Calculations on the (100) surface of yttrium niobium silicide YNbSi (space group I4/mmm, no. 139) (7.9 Å thick film) with r2SCAN meta-GGA yield an E_surf of 1.87 J m-2.

Calculations on the intermetallic BaMg (110) surface (space group P4/mmm, no. 123) (12.2 Å thick film) with PET-OMat-S (machine-learned potential) yield an E_surf of 0.30 J m-2.

With DFT (PBEsol), we obtain for the GaAl3N3As (11-20) surface (space group P3m1, no. 156) (8.2 Å thick film) an E_surf of 0.75 J m-2.

Calculations on the intermetallic MgSc2Pt2 (100) surface (space group P4/mbm, no. 127) (3.7 Å thick film) with PET-OMAD-S (machine-learned potential) yield an E_surf of 1.47 J m-2.

Calculations on the GeSiC (100) surface (space group I-4m2, no. 119) (6.6 Å thick film) with PET-OMat-S (machine-learned potential) yield an E_surf of 1.28 J m-2.

Calculations on the intermetallic Ta3Al (001) surface (space group Cmcm, no. 63) (7.0 Å thick film) with r2SCAN+SOC yield an E_surf of 2.54 J m-2.

Calculations on the intermetallic CuAl6 (001) surface (space group I4/mmm, no. 139) (13.4 Å thick film) with r2SCAN meta-GGA (remark: doubtful: the k-mesh, or the interpolation on it, may be too coarse) yield an E_surf of 1.26 J m-2.

Calculations on the (11-20) surface of Co3Pd2Ni3 (space group R3m) (5.1 Å film) with DFT (PBEsol) yield an E_surf of 2.29 J m-2.

With optB88-vdW, we obtain for the intermetallic MoRh3Zn2 (110) surface (space group P4/mmm, no. 123) (8.0 Å thick film) (remark: doubtful: it includes the strain energy of another functional's geometry) an E_surf of 2.29 J m-2.

With DFT (PBEsol), we obtain for the (101) surface of Ti5Sb3 (space group I4/mcm) (7.2 Å film) an E_surf of 1.20 J m-2.

Calculations on the intermetallic Ti4TaAl5 (110) surface (space group P4/mmm, no. 123) (5.9 Å thick film) with EAM (force field) yield an E_surf of 1.16 J m-2.

Calculations on the (11-20) surface of lanthanum yttrium selenide LaY4Se5 (space group R-3m, no. 166) (4.0 Å thick film) with DFT (PBEsol) yield an E_surf of 0.98 J m-2.

Calculations on the (001) surface of platinum bismuth antimonide PtBiSb (space group P213, no. 198) (9.9 Å thick film) with DFT (PBEsol) yield an E_surf of 0.73 J m-2.

Calculations on the (10-10) surface of lithium niobium fluoride Li2NbF6 (space group P-31m, no. 162) (17.1 Å thick film) with DFT (PBEsol) yield an E_surf of 0.28 J m-2.

With optB88-vdW, we obtain for the (001) surface of niobium silicide NbSi (space group P213, no. 198) (10.0 Å thick film) (remark: doubtful: it includes the strain energy of another functional's geometry) an E_surf of 2.07 J m-2.

With MACE-MPA-0 (machine-learned potential), we obtain for the HfZrAsP (11-20) surface (space group P-3m1, no. 164) (3.7 Å thick film) (remark: doubtful) an E_surf of 1.24 J m-2.

With DFT (PBEsol), we obtain for the (100) surface of yttrium iron germanide YFe2Ge2 (space group I4/mmm, no. 139) (3.9 Å thick film) an E_surf of 1.77 J m-2.

Calculations on the (10-10) surface of IrPt2 (space group P-3m1) (21.5 Å film) with PET-OMAD-S (machine-learned potential) yield an E_surf of 2.13 J m-2.

With r2SCAN meta-GGA, we obtain for the intermetallic TaIr5 (100) surface (space group Cmmm, no. 65) (5.8 Å thick film) an E_surf of 3.44 J m-2.

With r2SCAN+SOC, we obtain for the intermetallic MoRh2 (001) surface (space group Pnma, no. 62) (12.3 Å thick film) (remark: doubtful: it includes the strain energy of another functional's geometry) an E_surf of 2.97 J m-2.

Calculations on the (110) surface of lanthanum cobalt nitride La6Co2N (space group C2/m, no. 12) (3.7 Å thick film) with PET-OMAD-S (machine-learned potential) yield an E_surf of 0.76 J m-2.

With mBEEF, we obtain for the (100) surface of Ti2Mo3Si4 (space group P21/c) (12.3 Å film) (remark: doubtful: it includes the strain energy of another functional's geometry) an E_surf of 1.87 J m-2.

Calculations on the (11-20) surface of lutetium bismuth oxide LuBiO2 (space group R-3m, no. 166) (5.1 Å thick film) with MACE-MPA-0 (machine-learned potential) yield an E_surf of 1.12 J m-2.

With HSE06 hybrid DFT, we obtain for the (11-20) surface of magnesium zinc oxide MgZn2O3 (space group P-3m1, no. 164) (7.5 Å thick film) an E_surf of 1.87 J m-2.